According to r²SCAN ΔSCF on HSE06 geometries, a Si atom (bonded to 2 Si at 2.35 to 2.38 Å and 1 Ge at 2.39 Å; 2.1 Å from the defect's centre; 4.8 Å into the Si0.75Ge0.25 from the interface) at a Si vacancy (charge -2; 4.5 Å into the Si0.75Ge0.25 from the interface) in a stack of SiO2-capped Si0.75Ge0.25(110) pseudomorphically strained to silicon (remark: atoms' shifts narrowly missed their lab check; one small model of the interface; the frozen core made Si's shifts 12% too large in test molecules) has a Si 2p XPS chemical shift relative to the average binding energy inside defect-free Si0.75Ge0.25 of -1.11 eV.